compound  case  theory  intrinsic atomic orbital charge on the central Si [e]  intrinsic atomic orbital charge on the leaving Si [e]  Si-F Wiberg bond order (new bond)
third intermediate in the aqueous cleavage of the Si-Si bond of Si(SiH3)(OH)2-SiH3 (a cluster model of silicon) by HF2⁻  4 further explicit waters, etchant at 1 mol/L, associative path; at this point: with the bond broken and a new group on the center  ωB97M-V/SMD//B3LYP-D4  1.57  -0.24  0.61